DFT results

| compound | space group | method | remark | formation energy from the elements [eV/atom] |
|---|---|---|---|---|
| orthorhombic BaAg2MnS4 | No. 23 | OFR2 | doubtful: it includes the strain energy of another functional's geometry | -0.85 |
| tetragonal SrCa4Ag5 | No. 123 | N12 | - | -0.16 |
| Al7N3Sb2As2 | P1 | PBEsol | - | -0.52 |
| PdGe | P63/mmc | PBEsol | - | -0.40 |
| orthorhombic CuAu5In2 | No. 25 | r2SCAN | - | -0.12 |
| hexagonal Mn3S2Se | No. 186 | PBEsol | - | -0.32 |
| trigonal Sn2ZrS3Te3 | No. 156 | r2SCAN+rVV10 | - | -0.68 |
| tetragonal MnCoAl | No. 107 | RPA@PBEsol | doubtful: it includes the strain energy of another functional's geometry | -0.17 |
| hexagonal Hf4MgN2Se | No. 187 | PBEsol | - | -1.25 |
| rhombohedral CuMoF6 | No. 148 | GAM | - | -2.19 |
| Ti2W3 | R-3m | HSE06 | doubtful: it includes the strain energy of another functional's geometry | -0.01 |
| triclinic CH7B3O | No. 2 | HSE06+D3(BJ) | doubtful: it includes the strain energy of another functional's geometry | -0.11 |
| cubic LaCu3O4 | No. 223 | MACE-MPA-0 (machine-learned potential) | - | -1.55 |
| orthorhombic HfTi2N2 | No. 71 | RPA@r2SCAN | - | -1.52 |
| hexagonal MgVN2 | No. 194 | PET-OMat-S (machine-learned potential) | - | -1.00 |
| trigonal Sr2MgTe3 | No. 164 | r2SCAN | - | -1.65 |
| triclinic Cr3Se4 | No. 2 | TM | doubtful: it includes the strain energy of another functional's geometry | -0.56 |
| monoclinic GdLu5N6 | No. 12 | SevenNet-l3i5 (machine-learned potential) | - | -1.85 |
| orthorhombic Cu2ZnPbS2Se2 | No. 42 | PBEsol | - | -0.34 |
| TaFe6Al | P4/mmm | LAK | doubtful: it includes the strain energy of another functional's geometry | 0.17 |
| PdNiAuIn | Pmmm | r2SCAN | - | -0.26 |
| monoclinic Sr2LuNbO6 | No. 12 | HSE06 | - | -3.25 |
| AgNaVF6 | F-43m | r2SCAN | - | -2.60 |
| tetragonal AgMn2GaTe4 | No. 121 | MACE-MPA-0 (machine-learned potential) | not the ground state | -0.25 |